Hf_Si defect 5.0 Å beneath the Ni/Si-terminated (010) surface of NiSi, crystal axes b, a, c in order of increasing length
functional: rev-vdW-DF2
perpendicular height of hafnium measured from the outermost atoms of the clean surface: -4.83 Å
distance of Hf from the ideal lattice position: 0.31 Å
nearest-neighbor Hf–Ni distance: 2.43 Å
nearest-neighbor Hf–Si distance: 2.81 Å
AIM atomic charge q_Hf: 1.47 e
maximum host-atom displacement Δr_max: 0.45 Å